DFT results

Calculations on an isolated slab with 6 metal-atom layers built from bulk ferroelectric Pca21 HfO2 in the (100) orientation (polar axis c, 1×2 cell, bare, doped with 1 Al for Hf and 1 interstitial H per 51 Å² cell, dopants in the middle layers) with one-shot HSE06 on r²SCAN+rVV10 orbitals and geometries (remark: not checked against measurements; the doped film is only metastable) yield an E_sol (from α-Al2O3 and H2O, releasing m-HfO2) of 0.563 eV per Al.